First-principles data

Within DFT-r2SCAN, ZnIrTaO6 (P4_2nm, #102) is found to have an electron mass (in the ab plane) of 2.7 m_e.
Within DFT-r2SCAN, BaPt2SbAs (P2_1/m, #11) is found to have a wavelength (dip in reflectance) of 460 nm and a reflectance (dip in reflectance) of 31 %.
Within DFT-r2SCAN, ZrPt5Au2 (Fmmm, #69) is found to have a volume of 16.4 Å³ per atom.
Sr4Y2Fe6O15 (Fmm2, #42) was studied in DFT-r2SCAN, where its Curie Weiss temperature equals -855 K.
Within r2SCAN+rVV10, Li3BiBr6 (C2, #5) is found to have a mean Bader charge (Li) of 0.91 e, a mean Bader charge (Bi) of 1.52 e and a mean Bader charge (Br) of -0.71 e.
Within DFT-r2SCAN, V4ZnAsN2 (P-6m2) is found to have a mean Bader charge (V) of 1.26 e, a mean Bader charge (Zn) of -0.59 e, a mean Bader charge (As) of -0.95 e and a mean Bader charge (N) of -1.75 e.
SrPb2I6 (C2/m, #12) was studied in r2SCAN shifted to the HSE06 gap with spin–orbit coupling, where its refractive index at long wavelengths equals 2.32, its electronic permittivity equals 5.37, its refractive index at 589 nm equals 2.54, its birefringence at long wavelengths equals 0.074, its birefringence at 589 nm equals 0.137 and its onset of direct absorption at 1 per μm equals 2.67 eV.
RbAg(NO3)2 (P2_1/c, #14) was studied in r2SCAN shifted to the HSE06 gap, where its refractive index at long wavelengths equals 1.67, its electronic permittivity equals 2.79, its refractive index at 589 nm equals 1.70, its birefringence at long wavelengths equals 0.224, its birefringence at 589 nm equals 0.240 and its Abbe number equals 31.